DFT results

Task: estimate the r²SCAN+U and HSE06 result for Co2MgBaF8 in No. 2.
Answer: static dielectric constant 7.0

Q: What does r²SCAN+rVV10 and HSE06 give for ordered CuGe0.75Si0.25O3 in No. 25?
A: The static dielectric constant is 6.5.